PBEsol gives tetragonal Sc₅PdSi₄ (P4/mmm, tetragonal) (remark: doubtful: the cell is unstable against strain in DFT) an elastic stiffness constant C11 of 63.44 GPa, an elastic stiffness constant C12 of 170.1 GPa, an elastic stiffness constant C13 of 73.78 GPa, an elastic stiffness constant C33 of 122.0 GPa and an elastic stiffness constant C44 of 9.90 GPa.